{"compound": "surface reaction CH3CH2I_ads → CH3CHI_ads + H_ads on Mo(110) with 10.7 × 10¹⁴ cm⁻² of preadsorbed O", "system": "simulation cell of 1.12 nm² in the surface plane", "method": "r²SCAN+rVV10//rev-vdW-DF2", "remark": "the same calculation in rev-vdW-DF2 missed its lab check on clean surfaces' barriers; the layer rearranges into a higher form than its reference, and a lower one may exist; an adsorbed state may be short-lived; the layer rearranges into a lower form than its reference; the layer has a lower arrangement that the search missed; further bonds break past the saddle", "reverse activation barrier from the separately adsorbed products [eV]": 0.96}
{"compound": "the reaction SiH3Cl* → SiH3* + Cl* on Co/Si-terminated CoSi(100) precovered with 3.2 Me-amd per nm²", "system": "1.56 nm² cell, Me-amd: N,N'-dimethylacetamidinate", "method": "rev-vdW-DF2", "remark": "this method missed its lab check on clean surfaces' barriers; the layer rearranges into a lower form than its reference; the layer has a lower arrangement that the search missed", "reverse activation barrier from the separately adsorbed products [eV]": 1.45}
{"compound": "the reaction HCOOH* → HCO* + OH* on Ir(211) precovered with 12.8 F per nm²", "system": "1.09 nm² cell", "method": "optB88-vdW//rev-vdW-DF2", "remark": "the same calculation in rev-vdW-DF2 missed its lab check on clean surfaces' barriers; the layer rearranges into a higher form than its reference, and a lower one may exist; the barrier may be too high, as the path starts above the reactants' lowest state", "reverse activation barrier from the separately adsorbed products [eV]": 0.83}
{"compound": "surface reaction HCOOH* → HCO* + OH* on Ru(10-15) precovered with 1.8 (EtCp)/nm²", "system": "simulation cell of 1.69 nm² in the surface plane", "method": "r²SCAN+rVV10//rev-vdW-DF2", "remark": "the same calculation in rev-vdW-DF2 missed its lab check on clean surfaces' barriers", "reverse activation barrier from the separately adsorbed products [eV]": 1.43}
{"compound": "SiHCl3* ⟶ SiHCl2* + Cl* on a 7.6 nm⁻² Si-precovered, Si-terminated IrSi(011) surface (b < a < c)", "system": "simulation cell of 1.57 nm² in the surface plane", "method": "optB88-vdW//rev-vdW-DF2", "remark": "the same calculation in rev-vdW-DF2 missed its lab check on clean surfaces' barriers; the surface itself rearranges; a pose with a barely broken bond is lower; an adsorbed state may be short-lived; the saddle is mainly another motion than the bond's breaking", "reverse activation barrier from the separately adsorbed products [eV]": 1.42}